DFT-HSE06 run on hydrogen interstitial close to the amorphous La2O3/amorphous SiO2 interface, site in a-SiO2 at 2.4 Å from interface no. 1, bound to 1 O in the +1 state and to 1 Si in the -1 state (remark: one site in one model; a metastable level; includes a wider rearrangement of the stack; not converged with the cell's size; this method missed its lab check; includes rebonding) finished: vertical trap level ET − EV(a-La2O3) for charge 0 → -1 = 4.13 eV, relaxation energy after the vertical transition from charge 0 to -1 = 2.51 eV, mass-weighted displacement ΔQ between charge states 0 and -1 = 14.8 amu^½ Å